First-principles data

single W atom adsorbed on Ir(111), before reaction with the surface by GGA-PBEsol (remark: the same calculation in r2SCAN+rVV10 missed its lab check) → single-atom adsorption strength relative to the gas-phase atom (higher = more strongly bound) 7.41 eV
wurtzite AlN (space group P63mc), P on Al's site, charge -1, spin 1/2, about Cs symmetry, nucleus: Al with 4 N at 1.87 to 1.90 Å, 5.81 Å from the atom with the most spin, mean of 2 alike by HSE (remark: this charge is never the stable one) → ²⁷Al C_Q 2.03 MHz, EFG asymmetry parameter η 0.77, spin density integrated over the atom's Voronoi cell 0.002 electrons
PhSH adsorbed on bare α-MoO3(010), non-dissociative adsorption, θ = 0.77 nm⁻² by r²SCAN+rVV10 (remark: the gap nearly closes, so it's sensitive to the cell and method) → closest nonbonded contact between adsorbate S and surface O 3.07 Å, maximum change in S–C bond length upon adsorption -0.012 Å
Zn0.67Mg0.33O (wurtzite), Ge content 2.08% of cation sites, compensating cation vacancies 2.08% of cation sites, fully relaxed, one Zn30Mg16GeO48 SQS, uniform switching through the layered hexagonal (P6_3/mmc) structure by r²SCAN+rVV10 → V_TS per cation 22.55 Å³, transition-state c/a ratio 1.347, calculated bandgap (at the transition state) 1.9 eV
hydroxylated α-Al2O3(0001) with 15.3 bridging OH/nm², reaction O-H* + O-TiCl3* → (O)2TiCl2* + HCl (later ligand exchange; following O-H* + TiCl4 → O-TiCl3* + HCl; the grafted Ti is bonded to one O and two OH of the surface), surface cell area 1.37 nm² by transition-state theory on ωB97M-V//r²SCAN+rVV10 (remark: r2SCAN+rVV10 missed its lab check on barriers; the products lie above the transition state) → decadic logarithm of the kinetic constant for passing over the barrier, k in s⁻¹, at 100 °C -1.3, decadic logarithm of the kinetic constant for passing over the barrier, k in s⁻¹, at 200 °C 1.7, decadic logarithm of the kinetic constant for passing over the barrier, k in s⁻¹, at 300 °C 3.6, decadic logarithm of the kinetic constant for passing over the barrier, k in s⁻¹, at 400 °C 5.0
clean GaAs(111)B-2×2, reaction PH3(g) → PH2* + H* (dissociative adsorption) at two atoms of one trimer (bare As and bare As), 1.66 nm² cell by HSE06-D3(BJ)//r²SCAN+rVV10 (remark: not checked against measurements) → ΔE_ads before reaction (negative if bound) -0.39 eV, E_rxn (product vs. separated reactants) -0.21 eV
Mo3Si (space group Pm-3n, no. 223), randomly placed Mo atoms on Si sites, Si-site fraction 48%, overall site fraction 12.0/100 by r²SCAN on PBEsol geometries → N(E_F) 0.60 states/(eV atom)
CHOH(ad) on a Ru(0001) slab preloaded with 1.3 C5H4Et groups per nm², 1.59 nm² surface supercell by RPBE//rev-vdW-DF2 (remark: the same calculation in rev-vdW-DF2 missed its lab check on clean surfaces; an adsorbed state may be short-lived; the clean surface's cell may differ in width) → ΔΔE_ads vs. clean surface (positive = weaker binding) 0.16 eV
Mo (space group Im-3m, no. 229), cleavage on the (111) plane by r²SCAN (remark: this method missed its lab check; leaves out plastic flow and lattice trapping) → Griffith K_Ic for the least tough crack-front direction 1.48 MPa m^0.5, mode I critical stress intensity factor from the Griffith criterion, maximized over crack-front directions 1.49 MPa m^0.5
α-quartz SiO2 (space group P3221, no. 154), H-P pair (H_i–P_Si), charge 0, C1 symmetry, atom: the defect's H, with 1 P as neighbours by r²SCAN → largest eigenvalue of the on-site force-constant matrix (all other atoms held fixed) 21.5 eV/Å², middle eigenvalue of the on-site force-constant matrix with all other atoms held fixed 7.24 eV/Å², on-site force constant along the softest direction (all other atoms fixed) 5.35 eV/Å², H − D isotopic difference in harmonic zero-point vibrational energy (ZPVE) 89 meV
gaseous TiF2Cl⁺, singlet, cation of: chlorodifluorotitanium by ωB97X-D3(BJ) → Hirshfeld charge on Ti 1.12 e, Hirshfeld net atomic charge on each fluorine -0.11 e, Hirshfeld charge on Cl 0.09 e
InGaZnO4 in the amorphous phase, O atom (neighbours Ga at 1.85 Å (which has 4 O), Ga at 1.89 Å (4 O), Zn at 1.93 Å (4 O); 3.27 Å from the defect) at an O vacancy (charge +2; the missing O was bonded to 2 In and 1 Zn; nearest metals In at 2.2 Å, Ga at 2.4 Å, Zn at 2.7 Å, Ga at 3.0 Å and In at 3.0 Å) by r²SCAN (remark: such values missed their lab check; a learned potential made the glass) → oxygen-17 quadrupolar coupling C_Q 5.42 MHz, EFG asymmetry parameter η 0.73
Sb-doped m-HfO2 (P21/c), 18.8 cat% Sb, with 4.69% compensating O vacancies, fully relaxed, single Hf26Sb6O61 SQS by GGA-PBEsol (remark: not checked against measurements) → minimum pseudocubic lattice parameter 5.153 Å, intermediate pseudocubic lattice parameter 5.182 Å, longest pseudocubic axis 5.378 Å
HF adsorbed on Si(100)-(2×1), with one H on each dimer atom, coverage 0.85 per nm², intact by RPA+rSE@PBEsol//r²SCAN+rVV10 (remark: not checked against measurements) → ΔE_ads (negative means binding) -0.21 eV
gas-phase reaction [Mg(NMe2)2]2 → 2 Mg(NMe2)2 by r²SCAN-D4//PBE0-D3(BJ) (remark: not checked against measurements) → Δ_dissH(298 K) 255.4 kJ mol⁻¹
a-Al2O3 on SnO(001), O atom (bonded to 4 Sn at 2.19 to 2.25 Å; 2.9 Å into the SnO from the interface) in a stack by HSE06 on HSE06+D3(BJ) geometries (remark: one small model of the interface) → ground-state intrinsic atomic orbital (IAO) charge on the oxygen atom -0.84 e
Hf(NCO)2⁻(g) → Hf(NCO)⁻(g) + NCO(g) by ωB97M-V//ωB97X-D3(BJ) (remark: not checked against measurements) → 0 K dissociation energy 6.17 eV
C-substituted Ge (Fd-3m, dopant site fraction 3.12%, dopant density 1.4×10²¹ cm⁻³), regularly spaced neutral dopants, constrained to the pristine r2SCAN cell, no SO coupling, CBM assigned to the L point by LAK on r²SCAN geometries (remark: not checked against measurements) → dopant-induced shift of the lowest CBM sublevel -0.498 eV, spectral weight of the lowest sublevel of the split CBM 22 %, doping-induced shift of the second-lowest level of the split conduction band edge -0.067 eV, Bloch spectral weight of the next-to-lowest level of the split CB edge 68 %, doping-induced conduction band edge shift ΔE_c for the third split level from the bottom 0.771 eV, spectral weight of the third-lowest level into which the conduction band edge splits 8 %
(Sr_Hf, V_O) defect pair at the 180° domain wall parallel to (010) in the polar orthorhombic Pca2₁ phase of Hf0.5Zr0.5O2, tetragonal pattern preserved, polar layers aligned, layered cation ordering along c, charge state 0, defect at (0, 0, 0) and (0.25, -0.25, 0.25) in the nonpolar parent cell, 3-fold coordinated O site, one defect per 53 Å² of wall area, wall motion with O remaining inside its cation tetrahedron by r²SCAN on r²SCAN+rVV10 geometries (remark: not checked against measurements) → energy barrier for moving the defect-free domain wall over the same wall area 0.158 eV
fluorinated monoclinic HfO2(-111) with a surface F density of 18.3 × 10¹⁴ cm⁻², surface F atom (bonded to 2 Hf; 0.4 Å below the adsorbate-free surface's top heavy atom; one of 2 alike) beside intact adsorbed SiMe3Cl, surface coverage 0.76 nm⁻² by PBEsol ΔSCF on r²SCAN+rVV10 geometries (remark: its lab check passed, but had no case like this; the surface is metastable, as it has a lower form; a bond of the surface opens) → F 1s binding energy (referenced to the vacuum level of the adsorbate-free surface, calibrated to one measured line) 692.03 eV
RuAl (space group Pm-3m, no. 221), free-standing 0.63 nm thick (110) film, 3 ML thick by RPBE on rescaled r²SCAN geometries (remark: not checked against measurements) → excess energy with respect to bulk at 0 K 0.550 eV atom⁻¹, surface excess energy based on nominal area at 0 K 2.05 J m-2
free-standing (11-20)-cut membrane of corundum-structured Ga2O3 (R-3c) comprising 6 cationic layers, orientation given in the axes of a 5.0 × 5.0 × 13.4 Å cell, both faces clean by r²SCAN+rVV10 (remark: not checked against measurements) → layer-averaged cation Bader charge (cation layer 1 from the surface, mean of top and bottom) 1.91 e, layer-averaged cation Bader charge (cation layer 2 from the surface, mean of top and bottom) 1.97 e, layer-averaged cation Bader charge (cation layer 3 from the surface, mean of top and bottom) 1.98 e
gaseous SeCl2 by PBE0-D3(BJ) → molecular dipole 1.07 D, orbital energy of the HOMO -7.01 eV, calculated H-L gap 4.31 eV, zero-point vibrational energy 6.0 kJ mol⁻¹, S°(298 K) 295 J/(mol K), harmonic frequency of the mode with the highest IR intensity 414 cm^-1
2×1 reconstruction of the Si0.5Ge0.5 (100) surface terminated with one hydrogen per dimerized atom, reaction Ge-H* + Si2H6 → Ge-SiH3* + SiH4, supercell area 1.22 nm², p_gas = 10 Pa by transition-state theory on ωB97M-V//r²SCAN+rVV10 (remark: r2SCAN+rVV10 missed its lab check on sticking probabilities; one random arrangement of the alloy; with estimated vibrations) → log10(net TOF / s⁻¹) at 150 °C, without competing reactions -23.8, log10(net TOF / s⁻¹) at 250 °C, without competing reactions -19.1, log10(net TOF / s⁻¹) at 350 °C, without competing reactions -15.8, log10(net TOF / s⁻¹) at 450 °C, without competing reactions -13.4
adlayer of atomic Si on Si-terminated MnP-type RhSi(011) (axes b < a < c), 1.58 nm² surface supercell by RPBE//rev-vdW-DF2 (remark: not checked against measurements; lies above a mixture of thinner and denser layers in rev-vdW-DF2) → average formation energy per adsorbate at a coverage of 5.1 nm⁻², relative to gas-phase SiH4 and H2 -0.08 eV
the gas-phase dissociative ionization e⁻ + ZnH(NMe2) → ZnH + NMe2⁺ + 2 e⁻ by ωB97M-V//ωB97X-D3(BJ) (remark: not checked against measurements; unsure, as CCSD(T) disagrees; a ground state's spin is unsure; the ion is taken intact, though it has a lower isomer) → thermochemical threshold at 0 K 11.77 eV
amorphous phase of In-Ga-Zn-O with 1:3:2 cation stoichiometry, Ga atom (neighbours O at 1.84, 1.86 and 1.91 Å; H at 1.60 Å; nearest metal Ga at 2.84 Å; 1.6 Å from the defect) at an O vacancy holding one H (charge +1; as H on metal; the missing O was bonded to 1 In and 3 Ga; nearest metals Ga at 1.6 Å, Ga at 2.3 Å, In at 2.4 Å, Ga at 2.5 Å and Ga at 3.1 Å) by LAK on r²SCAN geometries (remark: such values missed their lab check; a learned potential made the glass) → gallium-71 quadrupolar coupling C_Q 17.9 MHz, EFG asymmetry parameter η 0.58
single C adatom on uncoated MgO(100) by r²SCAN+rVV10 → distance to the closest O atom at the transition state for the easiest surface hop 1.89 Å, height above the topmost atom of the clean surface at the saddle point of the lowest-barrier hop 1.24 Å, atoms-in-molecules (AIM) charge at the saddle point of the minimum-barrier hop -0.56 e, adatom local spin magnetic moment, magnitude, by Hirshfeld analysis at the saddle of the minimum-barrier hop 0.00 Bohr magnetons
Cu(111) (clean surface), (cyclopentadienyl)tris(dimethylamido)hafnium adsorbed on a full inhibitor layer of benzotriazole (bound by benzotriazole → C6H4N3* + ½ H2; 4.7 per nm²), supercell area 1.48 nm², p_gas = 10 Pa by transition-state theory on r²SCAN+rVV10 (remark: not checked against measurements; with estimated vibrations) → log10 of the equilibrium site occupancy (fraction of sites) by the intact molecule at 250 °C, neglecting reactions -9.9
SiH2_ads → SiH_ads + H_ads on silicon-terminated tetragonal WSi2(112) by rev-vdW-DF2 (remark: not checked against measurements) → reaction energy with each species adsorbed separately -0.21 eV
amorphous phase of In-Ga-Zn-O with 2:1:2 cation stoichiometry, O atom (bonded to 1 In, 1 Ga and 2 Zn at 1.94 to 2.22 Å), non-defective cell, melt-quench realization 1 by HSE06 on r²SCAN geometries (remark: such values missed their lab check; a learned potential made the glass) → oxygen-17 quadrupolar coupling C_Q -2.14 MHz
bixbyite In2O3 (space group Ia-3), interstitial W by r²SCAN (remark: the spin is unsure; a lower state may be missing; this charge state isn't settled) → on-site magnetic moment of W in the +5 charge state, integrated over the PAW sphere 0.61 Bohr magnetons